Computed values

Formula	Space group	Case	Method	Remark	Result
wurtzite GaN with In on 33.3% of the cation sites	-	stress-free, one quasi-random Ga32In16N48 cell	DFT (PBEsol)	not checked against measurements	piezoelectric coupling coefficient kt^2 2.3 %
the Σ5 (790)/(11 -3 0)[001] asymmetric tilt grain boundary in bcc W	-	-	DFT (r2SCAN)	this method missed its lab check	grain boundary energy 2.915 J m-2; excess volume divided by interface area, δV 0.32 Å
oxidation of the Si–Ge bond in the SiGe cluster model SiH2(GeH3)-GeH3 by H2O2 in aqueous solution	-	3 more waters included explicitly, 1 mol dm⁻³ etchant, oxidation proceeds stepwise	ωB97M-V/C-PCM//B3LYP-D4	this method missed its lab check; the change with temperature is unreliable; ωB97M-V's barriers for Ge and SiGe are far above those from measured etch rates	per-bond log10 TST rate (rate in s⁻¹) for 1 M etchant at T = 80 °C -9.0
alpha-alumina	R-3c	Cu_Al center, energetically preferred configuration in each charge state	hybrid DFT (HSE06)	not checked against measurements	minimum principal component of the elastic dipole tensor, charge state -2, Fermi level at the valence band maximum (positive for expansion) 2.6 eV; middle principal elastic dipole moment at charge -2, Fermi level at VBM (sign convention: positive expands the crystal) 22.3 eV; highest principal component of the elastic dipole tensor, P_max (charge state -2, Fermi level at the valence band maximum, positive for expansion of the host) 22.3 eV
an isolated pair of neutral Tc and Au atoms	-	lowest electronic state found, relative to the separate atoms	scalar-relativistic MP2	not checked against measurements	potential energy of interaction with the atoms 0.4 Å apart 7737.3 eV; potential energy of interaction with the atoms 1 Å apart 260.9 eV; potential energy of interaction with the atoms 1.1 Å apart 162.3 eV; potential energy of interaction with the atoms 1.2 Å apart 102.3 eV; potential energy of interaction with the atoms 1.3 Å apart 65.04 eV; potential energy of interaction with the atoms 1.4 Å apart 41.58 eV
low-density a-InGaZnO4 model with ρ = 5.24 g·cm⁻³	-	Zn atom (with a share of the trapped electrons; neighbours O at 2.01, 2.18 and 2.45 Å; nearest metal Ga at 2.50 Å; 1.44 Å from the defect) at an O vacancy (charge 0; the missing O was bonded to 2 Ga and 1 Zn; nearest metals Zn at 1.4 Å, Ga at 1.7 Å, Ga at 2.8 Å, Ga at 3.6 Å and In at 3.7 Å)	LAK ΔSCF on r2SCAN geometries	not checked against measurements; a learned potential made the glass	Zn 2p BE shift vs. mean Zn BE of the defect-free film 0.72 eV
the gas-phase dissociative ionization e⁻ + ReF6 → ReF5 + F⁺ + 2 e⁻	-	-	B2GP-PLYP-D3(BJ)//ωB97X-D3(BJ)	not checked against measurements	0 K thermochemical threshold energy 21.34 eV
I/Ir(111) with 1.3 I atoms nm⁻² adsorbed on the originally clean surface	-	reaction 1/2 I2(g) → I(surface), surface unit cell of 0.76 nm²	rev-vdW-DF2//r2SCAN+rVV10	r2SCAN+rVV10 missed its lab check	coverage-averaged reaction energy, 0 → this coverage -1.98 eV
loss of one hydrogen atom from CH3* to give CH2* + H* on Ru(0001) precovered with CH3 at 6.9 per nm²	-	1.02 nm² surface supercell	RPBE//rev-vdW-DF2	not checked against measurements	reaction energy at infinite separation of the adsorbed species 0.44 eV
the aqueous conversion of [Sc(HO2)(H2O)5]²⁺ (pentagonal bipyramidal, singlet, ligand bound by 1 O and 1 OH, protonated at coordinated O) to [Sc(HO2)(H2O)6]²⁺ (dodecahedral, singlet, ligand bound by 1 O and 1 OH, protonated at coordinated O)	-	balanced by liquid water; ligand, in any protonation state: peroxide	ωB97M-V/SMD//B3LYP-D4 with 12 explicit outer waters and a learned potential's vibrations	not checked against measurements; unsure by about 10 kJ/mol	standard ΔG at 25 °C 10.0 kJ mol⁻¹
OH-terminated amorphous SiO2 (4.1 OH nm⁻²)	-	reaction O-[C2H6ClSi]* + Ru(EtCp)2 → O-Ru(EtCp)* + [C2H6ClSi]EtCp (Ru(EtCp)2 = bis(ethylcyclopentadienyl)ruthenium) at a full inhibitor layer of dichlorodimethylsilane (bound by SiMe2Cl2 + H* → SiC2H6Cl* + HCl; 2.8 per nm²), 1.45 nm² surface unit cell	ωB97M-V//r2SCAN+rVV10	not checked against measurements; from a constrained structure, not a true saddle; one patch of a glass that a learned potential made; the slab has a lower form	ETS relative to the separated reactants 4.32 eV; reaction barrier from the adsorbed state 5.05 eV
lead impurity at the CSL Σ9 (221)[1-10] symmetric tilt boundary in fcc copper	-	1 solute atom per 0.77 nm²	DFT (r2SCAN)	only its sign was checked against measurements	Δ(2γ_int) per solute atom in the Rice-Wang model, solute in the as-cleaved position (negative = embrittling) -1.79 eV; change in ideal work of separation per area, solute remaining where cleavage leaves it -0.37 J m-2
amorphous mixed oxide of indium, gallium and zinc in the atomic proportions 3:2:1	-	In atom (bonded to 5 O; 3.96 Å from the defect) at an O vacancy holding one H (charge -1; as H on metal; the missing O was bonded to 2 In, 1 Ga and 1 Zn; nearest metals Ga at 2.1 Å, In at 2.1 Å, Zn at 2.4 Å, In at 2.5 Å and In at 3.6 Å)	DFT (r2SCAN)	not checked against measurements; a learned potential made the glass; metals trap two of the electrons, and in HSE06 such forms are almost never as stable as charge +1; includes a lasting rearrangement of the glass; without the cell's charged background, about 0.2 eV higher per unit of positive charge; with the core hole its sign may differ	In 1s binding energy shift in the initial-state approximation, relative to the In mean in the pristine film 0.27 eV; defect-induced initial-state shift in the In 1s binding energy of the same atom 0.10 eV
La3Os	Pnma	structure optimized with r2SCAN, axes chosen so that b > a > c	LAK	-	ρλ along the a axis at constant λ 36.3 ×10⁻¹⁶ Ω m²; (ρ₀λ)_b, constant mean free path 28.5 ×10⁻¹⁶ Ω m²; ρλ along the c axis at constant λ 43.8 ×10⁻¹⁶ Ω m²; ρλ (constant λ, from direction-averaged σ) 35.1 ×10⁻¹⁶ Ω m²
gaseous CH2SH	-	name: sulfanylmethyl radical	r2SCAN-D4//ωB97X-D3(BJ)	-	AIE 7.73 eV
clean Si(100)-p(2×2) with buckled dimers	-	Si atom (bonded to O and 3 C) of intact adsorbed SiMe3(OMe), θ = 0.85 nm⁻²	HSE06 ΔSCF on r2SCAN+rVV10 geometries	not checked against measurements; at best metastable, as a reacted form is lower	core-level Si 2p3/2 binding-energy shift (relative to Si bonded to O and 3 C in gaseous SiMe3(OMe)) 0.75 eV
process e⁻ + Ir(SiH3)(CO)2 → Ir(CO)2⁻ + SiH3 (DEA, gas phase)	-	-	CCSD(T)//ωB97X-D3(BJ)	not checked against measurements	0 K thermochemical threshold energy 0.76 eV
tantalum	Im-3m	free-standing wire, 0.63 nm across and running along [110],, periodic cell containing 8 atoms	DFT (r2SCAN)	magnetic here, unlike the bulk, perhaps spuriously; functionals differ widely on its moments; its moments gain little, and may vanish with more k-points	Fermi-level DOS per atom 0.617 states/(eV atom)
elementary step SiHI2* → SiHI* + I* at the Co/Si-terminated (100) surface of CoSi	-	-	harmonic transition-state theory on optB88-vdW//rev-vdW-DF2	the same calculation in rev-vdW-DF2 missed its lab check on barriers	log10 of the forward rate coefficient in s⁻¹ at 200 °C 12.1; log10 of the forward rate coefficient in s⁻¹ at 300 °C 12.2; log10 of the forward rate coefficient in s⁻¹ at 400 °C 12.3
pristine hexagonal La2O3(0001)	-	surface O atom (bonded to 4 La; 1.0 Å below the adsorbate-free surface's top heavy atom) beside the adsorbed product of the step SiMe3(NMe2) → SiMe3* + NMe2*, θ = 0.83 nm⁻²	PBEsol ΔSCF on r2SCAN+rVV10 geometries	its lab check passed, but had no case like this; the product may have lower forms; a little less sure, as it converged slowly	BE(O 1s) relative to E_vac of the surface prior to adsorption (single-line experimental calibration) 533.24 eV
*SiBr2CH3 → *CH3 + *SiBr2 on the Si-terminated (10-12) facet of TaSi2	-	-	optB88-vdW//rev-vdW-DF2	not checked against measurements	reaction energy at infinite separation of the adsorbed species 0.15 eV
4H-silicon carbide	P63mc	Co_Si center, energetically preferred configuration in each charge state	hybrid DFT (HSE06)	the spin is unsure; not checked against measurements	trap level Et − Ev (0/-) 1.29 eV; pressure coefficient of the (0/-1) transition level relative to the valence band maximum 14 meV/GPa; shift per unit pressure of the (0/-1) trap depth measured from the conduction band edge, EC − ET -12 meV/GPa
gas-phase dissociation CrO2H(OiPr)⁻ → Cr(O)H(OiPr)⁻ + O	-	-	ωB97M-V//ωB97X-D3(BJ)	not checked against measurements; the double hybrid and the other functionals disagree	0 K dissociation energy 5.39 eV
tungsten trioxide	P21/c	Y_W center	hybrid DFT (HSE06)	this charge state isn't settled	nearest-neighbour Y–O distance, charge state -1 2.11 Å; displacement of Y from the lattice site in charge state -1 0.17 Å; nearest-neighbour Y–O distance, charge state -3 2.12 Å; displacement of Y from the lattice site in charge state -3 0.08 Å